Task: estimate the rev-vdW-DF2 result for C₂H₅ adsorbed on Mo(110) with an Cl precoverage of 8.9 nm⁻² (surface cell area 1.12 nm²).
Answer: smallest bond length between C of the adsorbate and Mo of the surface 2.34 Å, smallest bond length between H of the adsorbate and Mo of the surface 2.12 Å, longest carbon-hydrogen bond length in the adsorbate 1.13 Å and C–C bond length in the adsorbate 1.54 Å